* I6O18Pr2 (P2_1/c): r²SCAN shifted to the HSE06 gap long-wavelength refractive index 2.00, optical dielectric constant 4.02, RI at 589 nm 2.06, static electronic birefringence 0.099, optical anisotropy Δn (589 nm) 0.111, Vd 28
* Ir3Ru2Zn (P4/mmm): DFT-r2SCAN heat of formation -0.09 eV/atom
* AgMg2Se4Sn (I-42m): r²SCAN+rVV10 plasma frequency 1.17 eV, root mean square (RMS) electron velocity on the Fermi surface 2.18 ×10⁵ m/s, product of resistivity and mean free path 86.2 ×10⁻¹⁶ Ω m², minimum plasma frequency 0.82 eV, maximum plasma energy ħω_p 1.31 eV, resistivity scaling figure of merit ρλ for the best axis 70.0 ×10⁻¹⁶ Ω m²
* CsTm2Cu3Se5 (Cmcm): r²SCAN shifted to the HSE06 gap long-wavelength refractive index 2.69, optical dielectric constant 7.24, RI at 589 nm 3.01, static electronic birefringence 0.114, optical anisotropy Δn (589 nm) 0.185, direct absorption edge (α = 1 μm⁻¹) 2.43 eV
* H6NaPtRb (P312): r²SCAN + spin-orbit coupling energy separation of the spin-split valence bands 140 meV, spin-splitting parameter α of the valence band 0.47 eV Å, conduction-band spin splitting Δc 0.00 meV, conduction-band spin-splitting coefficient α 0.06 eV Å
* Ge2MgO7Sr2 (P-42_1m): DFT-r2SCAN 4s-projected electron count per Ge site in the occupied bands 0.5, centre of gravity of the occupied Ge 4s states with respect to the top of the valence band -6.07 eV, 4p-projected electron count per Ge site in the occupied bands 1.0, centre of gravity of the occupied Ge 4p states with respect to the top of the valence band -3.10 eV, 2p-projected electron count per O site in the occupied bands 5.2, centre of gravity of the occupied O 2p states with respect to the top of the valence band -1.43 eV
* BaHg6K (P-6m2): DFT-r2SCAN density of states at the Fermi energy including spin-orbit interaction 0.51 per eV per atom
* Ag2Au7Ga2 (Immm): DFT-r2SCAN 4p-projected electron count per Ga site in the occupied bands 2.4, gallium 4p band centre (filled states only, Fermi level at zero) -4.29 eV